First-principles data

HSE06 gives InGa2PSb2 (Cm, no. 8) an average DOS within approximately ±0.4 eV of the Fermi level of 0.052 states/eV per atom. rVV10 predicts that magnesium molybdenum selenide (MgMoSe4) (C2/c, no. 15) has an average DOS within approximately ±0.4 eV of the Fermi level of 0.409 states/eV per atom. PBEsol gives Rh3Pd3Zn3InGa2 (Cmm2) (at 4 GPa) an average DOS within approximately ±0.4 eV of the Fermi level of 0.336 states/eV per atom. LDA gives WRu3Al2 intermetallic (P4/mmm, no. 123) an average DOS within approximately ±0.4 eV of the Fermi level of 0.539 states/eV per atom. vdW-DF3-opt2 gives PtSiGe (Pmn21, no. 31) an average DOS within approximately ±0.4 eV of the Fermi level of 0.373 states/eV per atom and a ΔE_mix vs. Pnnm PtGe2 and Pnnm PtSi2 of -3.292 meV per atom. mBEEF gives IrRhPt10 intermetallic (I4/mmm, no. 139) an average DOS within approximately ±0.4 eV of the Fermi level of 1.431 states/eV per atom. PBEsol gives La2Co5NiCu4 intermetallic (Cmmm, no. 65) an average DOS within approximately ±0.4 eV of the Fermi level of 0.976 states/eV per atom, an electron spin polarization in an energy window around EF of -52.78 %, a largest local spin magnetic moment μ_spin of 1.340 Bohr magnetons and a ΔE_mix vs. P6/mmm LaNi3Cu2 and P6/mmm LaCo3Cu2 of 12.50 meV per atom. HSE06+D3(BJ) gives TaMo3S4Se2Te2 (P3m1, no. 156) an average DOS within approximately ±0.4 eV of the Fermi level of 0.234 states/eV per atom. LDA+SOC gives orthorhombic lanthanum cuprate an average DOS within approximately ±0.4 eV of the Fermi level of 0.157 states/eV per atom. AM05 gives Pt4Pd6LiCu (I4/mmm) an average DOS within approximately ±0.4 eV of the Fermi level of 1.317 states/eV per atom. PBEsol predicts that Pt4Pd3Au5 intermetallic (Cm, no. 8) has an average DOS within approximately ±0.4 eV of the Fermi level of 0.896 states/eV per atom, a G_Hill of 51.33 GPa, an E_VRH of 142.8 GPa, an ω_max(Γ) of the simulation cell of 201.3 1/cm, a Poisson's ratio (Hill) of 0.391 and a polycrystalline P-wave velocity of 3.947 km/s. r2SCAN predicts that AlB2-type titanium diboride (P6/mmm, no. 191) has an average DOS within approximately ±0.4 eV of the Fermi level of 0.135 states/eV per atom, a Drude ħω_p (rms average over x, y and z) of 3.709 eV, a ħω_p,ab of 3.800 eV, an orientation-averaged ρλ product of 22.80 10⁻¹⁶ Ω m², a basal-plane ρλ of 20.97 10⁻¹⁶ Ω m² and a product of resistivity and electron mean free path along the c direction of 27.63 10⁻¹⁶ Ω m². r2SCAN+rVV10 gives BaSrPd2Ag intermetallic (C2, no. 5) an average DOS within approximately ±0.4 eV of the Fermi level of 0.368 states/eV per atom and a ΔE_mix vs. Immm Sr2Pd2Ag and Immm Ba2Pd2Ag of 6.272 meV per atom. PBEsol gives lanthanum nickel palladium arsenide (La2NiPd3As4) (C222, no. 21) an average DOS within approximately ±0.4 eV of the Fermi level of 0.404 states/eV per atom, an ω_max(Γ) of the simulation cell of 229.4 1/cm and a ΔE_mix vs. I4/mmm LaNi2As2 and I4/mmm LaPd2As2 of 14.03 meV per atom. PBEsol gives W3P2N (R32) an average DOS within approximately ±0.4 eV of the Fermi level of 0.556 states/eV per atom, a G_Hill of 96.90 GPa, an E_VRH of 261.0 GPa, an ω_max(Γ) of the simulation cell of 438.5 1/cm, a ΔE_mix vs. P-6m2 WN and P-6m2 WP of 231.0 meV per atom and a Poisson's ratio (Hill) of 0.347. PBEsol predicts that Mg4Sc4ZnCu (Cmmm) (remark: doubtful: it relaxed to a cell whose proportions differ from the given one's by over 8%) has an average DOS within approximately ±0.4 eV of the Fermi level of 0.950 states/eV per atom, a G_Hill of 27.83 GPa, an E_VRH of 71.38 GPa, an ω_max(Γ) of the simulation cell of 251.4 1/cm, a ΔE_mix vs. I4/mmm Mg2Sc2Cu and I4/mmm Mg2Sc2Zn of 7.449 meV per atom and a Poisson's ratio (Hill) of 0.282. HSE06 gives BaSr2ZrAl2O9 (P-3m1, no. 164) an average DOS within approximately ±0.4 eV of the Fermi level of 0.454 states/eV per atom. TPSS predicts that ordered Sr0.5Ca0.5RuSi (P4mm, no. 99) has an average DOS within approximately ±0.4 eV of the Fermi level of 0.431 states/eV per atom. PBEsol gives Sc3SiTe2 (C2/m) (remark: doubtful: it relaxed to a cell whose proportions differ from the given one's by over 8%) an average DOS within approximately ±0.4 eV of the Fermi level of 0.403 states/eV per atom and an ω_max(Γ) of the simulation cell of 348.8 1/cm. MS-PBEl gives Ga (R-3m) (at 1 GPa) an average DOS within approximately ±0.4 eV of the Fermi level of 0.269 states/eV per atom. HSE06 predicts that ordered W0.75Mo0.25 (R-3m, no. 166) has an average DOS within approximately ±0.4 eV of the Fermi level of 0.370 states/eV per atom. LDA gives Mg4ZnCd3Hg4 intermetallic (P-43m, no. 215) an average DOS within approximately ±0.4 eV of the Fermi level of 0.364 states/eV per atom. LDA gives Fe2CoPd intermetallic (C2/m, no. 12) an average DOS within approximately ±0.4 eV of the Fermi level of 1.155 states/eV per atom, an electron spin polarization in an energy window around EF of -30.25 % and a largest local spin magnetic moment μ_spin of 2.586 Bohr magnetons. optB88-vdW gives aluminum zirconium oxide (Al2Zr2O7) (Fd-3m, no. 227) an average DOS within approximately ±0.4 eV of the Fermi level of 0.237 states/eV per atom. r2SCAN gives TaRu3Zn2 intermetallic (P4/mmm, no. 123) an average DOS within approximately ±0.4 eV of the Fermi level of 0.701 states/eV per atom and an ω_max(Γ) of the simulation cell of 247.3 1/cm. HSE06 predicts that YAu2In intermetallic (I4/mmm, no. 139) has an average DOS within approximately ±0.4 eV of the Fermi level of 0.346 states/eV per atom. r2SCAN gives Pd4Ni intermetallic (Fmmm, no. 69) an average DOS within approximately ±0.4 eV of the Fermi level of 1.150 states/eV per atom, an electron spin polarization in an energy window around EF of -42.38 % and a largest local spin magnetic moment μ_spin of 1.102 Bohr magnetons. revTPSS gives Al3N2P (P3m1, no. 156) an average DOS within approximately ±0.4 eV of the Fermi level of 0.061 states/eV per atom. PBEsol gives W6Pb2GeP3 (Cmm2, no. 35) an average DOS within approximately ±0.4 eV of the Fermi level of 0.524 states/eV per atom, a G_Hill of 100.6 GPa, an E_VRH of 247.9 GPa, an ω_max(Γ) of the simulation cell of 392.8 1/cm, a ΔE_mix vs. P4mm W2GeP and P4mm W2PbP of 57.73 meV per atom and a Poisson's ratio (Hill) of 0.232. HSE06 predicts that Pt8AgAu intermetallic (P2/m, no. 10) has an average DOS within approximately ±0.4 eV of the Fermi level of 0.879 states/eV per atom and an ω_max(Γ) of the simulation cell of 211.8 1/cm. LDA (VWN) predicts that Cu5Ag intermetallic (P2/m, no. 10) has an average DOS within approximately ±0.4 eV of the Fermi level of 0.308 states/eV per atom. PBEsol predicts that gold bismuth selenide (Au3BiSe4) (I-42m, no. 121) has an average DOS within approximately ±0.4 eV of the Fermi level of 0.560 states/eV per atom, a G_Hill of 8.91 GPa, an E_VRH of 25.58 GPa, a second-order elastic constant C11 of 73.24 GPa, a second-order elastic constant C12 of 64.81 GPa and a second-order elastic constant C13 of 62.95 GPa.